Simulation summary

formula	method	remark	result
ScPt(110) (Pm-3m) on top of AuSn4(110) (Ccce)	r2SCAN+rVV10	-	work of separation 1.95 J/m²; shortest distance across 2.69 Å; contact potential -0.63 eV
In0.4375Al0.5625Sb/InAs0.5Sb0.5 on In0.625Ga0.375Sb(001)	HSE06 + SOC	a layer has next to no gap	electron barrier from the first layer into the second -1.029 eV; hole barrier from the first layer into the second -0.021 eV; calculated first layer's gap 1.043 eV; calculated second layer's gap -0.008 eV
As2S3(010) (P2_1/c)/MnF2(100) (P4_2/mnm) heterostructure	r2SCAN+rVV10 with HSE06 band edges	-	valence offset (film less substrate) 0.77 eV; conduction offset (film less substrate) -1.34 eV
Al3Os on an a-ZrO2 substrate	DFT-r2SCAN	a learned potential made the glass; this method failed a lab check: effective work function on HfO₂	effective work function 3.702 eV
bilayer TaSe2	r2SCAN+rVV10	this method failed a lab check: work of separation	work of separation 0.358 J/m²
CaCN2(01-12) (R-3m) on top of ZrO2(111) (Fm-3m)	r2SCAN+rVV10	-	work of separation 0.95 J/m²; shortest distance across 2.22 Å; interface dipole -1.21 eV
Os(0001)/YF3(010) interface	r2SCAN+rVV10 with HSE06 band edges	-	electron barrier 4.05 eV
BN(110) (F-43m) on top of PdS(101) (P4_2/m)	r2SCAN+rVV10	-	work of separation 1.02 J/m²; shortest distance across 1.97 Å; interface dipole 0.51 eV
film of α-FeSi2 on Si(110), with As segregated at the interface	DFT-r2SCAN	-	interface energy 1.24 J/m²
ZrMo2(110) (Fd-3m) on top of Ca2Ge(011) (Pnma)	r2SCAN+rVV10	-	shortest distance across 2.51 Å; interface dipole 1.55 eV
film of TaTe2 on β-Ga2O3(001)	r2SCAN with HSE06 band edges	this method failed its lab check	electron barrier 0.30 eV; hole barrier 3.88 eV
CuBS2(101) (I-42d) on top of NiWO4(120) (P2/c)	r2SCAN+rVV10	-	work of separation 0.78 J/m²; shortest distance across 1.42 Å; interface dipole 0.08 eV